1. Te5Se (space group P2): GGA-PBE modulus of rigidity (Hill average) 12.74 GPa, Hill-averaged Young's modulus 31.30 GPa, ν_H 0.229, longitudinal wave speed c_L in a polycrystal 2.490 km s⁻¹, transverse wave speed c_T in a polycrystalline solid 1.476 km s⁻¹
2. WO3 (space group P4/nmm): SevenNet-0 (machine-learned potential) modulus of rigidity (Hill average) 92.12 GPa, Hill-averaged Young's modulus 238.1 GPa, single-crystal elastic constant C11 339.2 GPa, single-crystal elastic constant C12 221.3 GPa, single-crystal elastic constant C13 104.7 GPa, single-crystal elastic constant C33 248.5 GPa